Relaxed structures from a DFT study of Pt on Ge's site in Ge (Fd-3m); at the measured lattice

They can include metastable forms, forms that only their symmetry keeps from distorting, and reference structures, such as a clean host or a free molecule. Many lattices were held, and may come from another functional. Learned potentials proposed many of the starting structures, and made any amorphous part.

A supercell with the defect (215 Ge and 1 Pt atoms), relaxed in r2SCAN:
216
Lattice="-16.9712 0.0001 0 -0.0001 16.9732 0 0 0 -16.9735" pbc="T T T"
Ge -16.29 11.993 -16.426
Ge -16.266 0.709 -16.272
Ge -10.61 0.705 -16.268
Ge -4.948 0.705 -16.266
Ge -13.446 3.546 -16.267
Ge -7.794 3.521 -16.262
Ge -2.127 3.541 -16.261
Ge -16.29 6.391 -16.257
Ge -10.61 6.366 -16.266
Ge -13.436 9.197 -16.27
Ge -7.775 9.188 -16.26
Ge -10.605 12.021 -16.272
Ge -4.928 11.999 -16.256
Ge -7.77 14.842 -16.266
Ge -2.118 14.849 -16.27
Ge -13.422 14.865 -16.275
Ge -4.986 6.329 -16.248
Ge -2.167 9.159 -16.208
Ge -12.029 2.122 -14.858
Ge -0.708 2.124 -14.856
Ge -14.861 4.966 -14.859
Ge -12.023 7.78 -14.853
Ge -14.901 10.601 -14.906
Ge -9.191 10.608 -14.855
Ge -12.028 13.434 -14.864
Ge -6.351 13.426 -14.858
Ge -0.714 13.383 -14.908
Ge -14.854 16.259 -14.865
Ge -9.194 16.26 -14.858
Ge -3.535 16.264 -14.853
Ge -6.372 2.111 -14.849
Ge -9.203 4.942 -14.849
Ge -3.549 4.938 -14.838
Ge -0.76 7.742 -14.81
Ge -6.377 7.766 -14.838
Ge -3.58 10.558 -14.806
Ge -16.288 9.184 -13.457
Ge -13.466 12.02 -13.469
Ge -2.131 11.999 -13.456
Ge -16.268 14.82 -13.47
Ge -13.443 0.704 -13.443
Ge -7.784 0.695 -13.435
Ge -2.121 0.704 -13.44
Ge -16.273 3.544 -13.44
Ge -10.619 3.53 -13.435
Ge -4.958 3.52 -13.429
Ge -2.14 6.325 -13.397
Ge -13.444 6.369 -13.441
Ge -7.795 6.356 -13.429
Ge -10.61 9.194 -13.439
Ge -4.993 9.175 -13.393
Ge -7.772 12.014 -13.439
Ge -10.61 14.845 -13.442
Ge -4.946 14.843 -13.441
Ge -14.855 2.125 -12.034
Ge -9.195 2.119 -12.024
Ge -3.539 2.111 -12.016
Ge -6.369 4.945 -12.018
Ge -0.716 4.928 -12
Ge -12.031 4.951 -12.024
Ge -14.861 7.785 -12.035
Ge -9.203 7.777 -12.015
Ge -3.55 7.766 -12.009
Ge -12.038 10.605 -12.043
Ge -6.389 10.6 -11.998
Ge -0.713 10.603 -12.031
Ge -14.857 13.431 -12.035
Ge -9.19 13.433 -12.033
Ge -3.53 13.427 -12.034
Ge -0.71 16.249 -12.043
Ge -12.022 16.266 -12.033
Ge -6.364 16.256 -12.024
Ge -16.264 0.703 -10.623
Ge -10.609 0.705 -10.61
Ge -4.952 0.696 -10.603
Ge -13.443 3.536 -10.609
Ge -7.783 3.531 -10.603
Ge -2.126 3.519 -10.592
Ge -16.272 6.365 -10.614
Ge -10.619 6.362 -10.603
Ge -4.958 6.356 -10.592
Ge -13.445 9.194 -10.616
Ge -7.796 9.19 -10.591
Ge -2.128 9.188 -10.611
Ge -16.27 12.016 -10.615
Ge -10.612 12.023 -10.623
Ge -4.95 12.015 -10.614
Ge -7.779 14.844 -10.609
Ge -2.122 14.843 -10.616
Ge -13.436 14.851 -10.622
Ge -12.021 2.126 -9.199
Ge -6.363 2.119 -9.191
Ge -0.71 2.115 -9.187
Ge -3.539 4.942 -9.183
Ge -14.854 4.959 -9.197
Ge -9.195 4.952 -9.191
Ge -12.027 7.785 -9.193
Ge -6.372 7.776 -9.183
Ge -0.707 7.782 -9.196
Ge -14.848 10.613 -9.2
Ge -9.199 10.606 -9.187
Ge -3.533 10.608 -9.195
Ge -12.015 13.441 -9.209
Ge -6.355 13.433 -9.197
Ge -0.703 13.438 -9.2
Ge -14.846 16.272 -9.209
Ge -9.188 16.266 -9.199
Ge -3.53 16.261 -9.193
Ge -13.435 0.713 -7.785
Ge -7.777 0.705 -7.777
Ge -2.119 0.707 -7.777
Ge -16.264 3.55 -7.774
Ge -10.609 3.538 -7.777
Ge -4.952 3.531 -7.767
Ge -13.441 6.368 -7.778
Ge -7.783 6.362 -7.767
Ge -2.121 6.366 -7.777
Ge -16.265 9.199 -7.782
Ge -10.607 9.195 -7.779
Ge -4.949 9.194 -7.777
Ge -13.426 12.027 -7.793
Ge -7.765 12.023 -7.774
Ge -2.116 12.021 -7.782
Ge -4.946 14.846 -7.777
Ge -16.26 14.861 -7.793
Ge -10.601 14.852 -7.785
Ge -14.846 2.137 -6.37
Ge -9.188 2.126 -6.365
Ge -3.529 2.122 -6.357
Ge -12.021 4.96 -6.365
Ge -6.363 4.952 -6.354
Ge -14.852 7.791 -6.361
Ge -9.192 7.785 -6.358
Ge -3.535 7.779 -6.365
Ge -12.01 10.617 -6.376
Ge -0.697 10.619 -6.363
Ge -9.178 13.441 -6.37
Ge -3.524 13.435 -6.36
Ge -14.835 13.453 -6.39
Ge -12.012 16.275 -6.373
Ge -6.354 16.267 -6.364
Ge -0.698 16.276 -6.374
Ge -0.71 4.971 -6.348
Ge -6.345 10.605 -6.348
Ge -16.26 0.721 -4.958
Ge -10.601 0.713 -4.951
Ge -13.416 9.199 -4.971
Ge -2.117 9.197 -4.952
Ge -16.241 12.045 -4.974
Ge -10.593 12.027 -4.959
Ge -13.426 14.861 -4.96
Ge -2.115 14.868 -4.968
Ge -4.945 0.705 -4.943
Ge -13.436 3.55 -4.949
Ge -7.777 3.536 -4.942
Ge -2.121 3.546 -4.939
Ge -16.267 6.398 -4.92
Ge -10.608 6.369 -4.944
Ge -4.946 6.369 -4.941
Ge -7.769 9.194 -4.94
Ge -4.918 12.02 -4.921
Ge -7.765 14.851 -4.949
Ge -14.814 10.635 -3.573
Ge -11.998 13.452 -3.55
Ge -0.682 13.466 -3.568
Ge -12.015 2.137 -3.539
Ge -6.354 2.126 -3.53
Ge -0.703 2.128 -3.536
Ge -14.856 4.964 -3.53
Ge -9.188 4.96 -3.531
Ge -3.529 4.966 -3.524
Ge -12.026 7.791 -3.534
Ge -6.351 7.785 -3.524
Ge -0.711 7.838 -3.485
Ge -9.187 10.612 -3.536
Ge -3.479 10.602 -3.487
Ge -6.351 13.43 -3.529
Ge -14.836 16.287 -3.549
Ge -9.177 16.272 -3.539
Ge -3.523 16.26 -3.533
Ge -13.427 0.721 -2.126
Ge -7.764 0.702 -2.121
Ge -2.116 0.709 -2.119
Ge -16.271 3.545 -2.115
Ge -4.947 3.544 -2.112
Ge -10.612 3.55 -2.121
Ge -13.468 6.4 -2.119
Ge -7.772 6.366 -2.112
Ge -2.129 6.391 -2.095
Ge -10.605 9.199 -2.12
Ge -4.927 9.185 -2.097
Ge -16.281 9.369 -2.11
Ge -13.416 12.044 -2.144
Ge -7.771 12.016 -2.115
Ge -1.953 11.997 -2.105
Ge -4.915 14.819 -2.118
Ge -16.243 14.869 -2.143
Ge -10.593 14.861 -2.126
Ge -14.85 2.128 -0.711
Ge -9.199 2.115 -0.704
Ge -3.531 2.124 -0.706
Ge -6.384 4.93 -0.698
Ge -12.039 4.972 -0.705
Ge -0.712 4.962 -0.702
Ge -3.569 7.748 -0.652
Ge -14.905 7.842 -0.705
Ge -9.191 7.783 -0.706
Ge -12.025 10.618 -0.717
Ge -6.354 10.603 -0.701
Ge -9.187 13.438 -0.711
Ge -3.475 13.381 -0.703
Ge -14.826 13.46 -0.732
Ge -6.343 16.249 -0.705
Ge -12.013 16.275 -0.717
Ge -0.697 16.261 -0.717
Pt -0.793 10.517 -0.626
